First-principles data

Pd8Ge2Bi (space group C2/m); DFT-r2SCAN; elastic constant C46 5.6 GPa
LaYMo2Si2C (space group Cm); DFT-r2SCAN; elastic constant C44 96.8 GPa; elastic constant C55 71.0 GPa; elastic constant C66 72.4 GPa; elastic constant C15 25.6 GPa; elastic constant C25 -5.3 GPa; elastic constant C35 -6.8 GPa
AuSnY (space group P6_3mc); DFT-r2SCAN; elastic constant C11 161 GPa; elastic constant C12 83.7 GPa; elastic constant C13 44.7 GPa; elastic constant C33 124 GPa; elastic constant C44 55.0 GPa
C5H6N2O2S (space group P-1); r2SCAN+rVV10; elastic constant C11 18.8 GPa; elastic constant C12 11.2 GPa; elastic constant C13 14.6 GPa; elastic constant C22 19.3 GPa; elastic constant C23 8.2 GPa; elastic constant C33 37.5 GPa